Simulation summary

When orthorhombic ordered Zr0.5Ti0.5Si [Pmc21] is calculated with DFT-HSE06, the E_form is -0.89 eV per atom.
We ran DFT-HSE06 on ScMnGe [P-62m] and found that its E_form is -0.66 eV per atom.
We ran PET-OMat-S (machine-learned potential) on tetragonal Ti2VC3 [P4/mmm] and found that its E_form is -0.74 eV per atom.
We ran DFT-HSE06 on orthorhombic TaAlSn [Imma] and found that its E_form is 0.02 eV per atom.
When triclinic AsS5F [P1] is calculated with BEEF-vdW (remark: doubtful: it relaxed to a cell whose proportions differ from the given one's by over 8%), the E_form is -0.43 eV per atom.
We ran SevenNet-0+D3(BJ) (machine-learned potential) on monoclinic InNbO4 [P2/c] and found that its E_form is -2.24 eV per atom.
We ran MACE-MPA-0 (machine-learned potential) on tetragonal Zr2Ti2PbAs [I4mm] and found that its E_form is -0.54 eV per atom.
When orthorhombic MoTi3C2Si2 [Pmm2] is calculated with DFT-HSE06, the E_form is -0.28 eV per atom.